Simulation summary

crystal  space group  system  method  tensile surface stress averaged over directions [N/m]
simple cubic bismuth(111)  -  Bi-terminated, with Bi beneath  r²SCAN+rVV10  1.6
Tl₂Zr₃OF₁₂(10-14)  #166  terminated by a half-occupied layer of F, with a half-occupied layer of F and F beneath  DFT-r2SCAN  -0.2
CuIr₂O₆(101)  #136  terminated by a half-occupied layer of Cu, with O beneath  DFT-r2SCAN  -1.1
ScMgNi  Cmcm  (021) surface, ending in Sc over MgNi  DFT-r2SCAN  0.8